DFT results

GGA-PBEsol run on In7NP3As3 in Imm2, No. 44, +1.5% biaxial strain in (001), no Poisson relaxation finished: total energy per atom referenced to zero strain = 4.814 meV atom⁻¹, average in-plane normal stress (+ tensile, − compressive) = 2.102 GPa
EAM (force field) run on WMo in Pmmm, No. 47, -4.5% biaxial strain in (100), no Poisson relaxation finished: total energy per atom referenced to zero strain = 145.1 meV atom⁻¹, average in-plane normal stress (+ tensile, − compressive) = -34.85 GPa
MACE-MPA-0 (machine-learned potential) run on KNaNb2O6 (KNN) in R3m, No. 160, sheared by +1.2% between the [0001] and [1-100] axes finished: total energy per atom referenced to zero strain = -0.005 meV atom⁻¹, shear stress τ = 0.023 GPa
PET-OMat-S (machine-learned potential) run on HfRhGe in P-62m, No. 189, (10-10) in-plane biaxial strain of -3% finished: total energy per atom referenced to zero strain = 25.99 meV atom⁻¹, average in-plane normal stress (+ tensile, − compressive) = -8.683 GPa
PET-OMAD-S (machine-learned potential) run on Ga2TeSe in Fmmm, No. 69, (001) in-plane biaxial strain of -1% finished: total energy per atom referenced to zero strain = 1.297 meV atom⁻¹, average in-plane normal stress (+ tensile, − compressive) = -0.856 GPa
SevenNet-l3i5 (machine-learned potential) run on Ag2PdSn in Pm, No. 6, (001) in-plane biaxial strain of -1% finished: total energy per atom referenced to zero strain = 1.131 meV atom⁻¹, average in-plane normal stress (+ tensile, − compressive) = -0.988 GPa
PET-OMat-S (machine-learned potential) run on CuCo2S4 (copper cobalt sulfide) in Fd-3m, No. 227, (001) in-plane biaxial strain of +1.6% finished: total energy per atom referenced to zero strain = 3.333 meV atom⁻¹, average in-plane normal stress (+ tensile, − compressive) = 2.273 GPa
SevenNet-l3i5+D3(BJ) (machine-learned potential) run on LiAg3O2 in Ibam, No. 72, (001) in-plane biaxial strain of +2% finished: total energy per atom referenced to zero strain = 4.450 meV atom⁻¹, average in-plane normal stress (+ tensile, − compressive) = 2.488 GPa
PBE+D3 run on cubic perovskite potassium magnesium hydride, +1.5% biaxial strain in (001), no Poisson relaxation finished: total energy per atom referenced to zero strain = 1.489 meV atom⁻¹, average in-plane normal stress (+ tensile, − compressive) = 1.192 GPa
PBE+D3(BJ) run on CaMgCd2Cl8 in P2/m, +3.38% shear strain between [010] and [100] finished: total energy per atom referenced to zero strain = 1.482 meV atom⁻¹, shear stress τ = 0.563 GPa
SCAN run on GaPb3 in P63/mmc, No. 194, +3% biaxial strain in (0001), no Poisson relaxation (remark: doubtful) finished: total energy per atom referenced to zero strain = 15.10 meV atom⁻¹
GGA-PBE run on rutile stannic oxide, -3% uniaxial deformation along [001] finished: total energy per atom referenced to zero strain = 10.93 meV atom⁻¹, σ_uniaxial (tensile > 0) = -9.477 GPa
GGA-PBEsol run on CsBrF in I4/mmm, +1.5% biaxial strain in the (001) plane finished: total energy per atom referenced to zero strain = 0.939 meV atom⁻¹, average in-plane normal stress (+ tensile, − compressive) = 0.455 GPa
PET-MAD-S 1.6+D3(BJ) (machine-learned potential) run on Ge3SiO8 in C2, No. 5, (010) in-plane biaxial strain of +1.6% finished: total energy per atom referenced to zero strain = 0.997 meV atom⁻¹, average in-plane normal stress (+ tensile, − compressive) = 0.716 GPa
GGA-PBEsol run on GeSb2SeTe3, two-dimensional crystal, +0.5% in-plane biaxial strain finished: total energy per atom referenced to zero strain = 0.364 meV atom⁻¹, mean normal membrane stress (tension positive) = 0.581 N/m
PET-OMat-S (machine-learned potential) run on MgZn3S4 in Pm, No. 6, +2.4% uniaxial deformation along [010] finished: total energy per atom referenced to zero strain = 2.723 meV atom⁻¹, σ_uniaxial (tensile > 0) = 1.725 GPa